First-principles data

r2SCAN+U run on Cu3Zn(P2O7)2 [P1, triclinic] finished: V/N = 11.2 Å³/atom
DFT-r2SCAN run on ScRuSi [P-62m] finished: V/N = 15.3 Å³/atom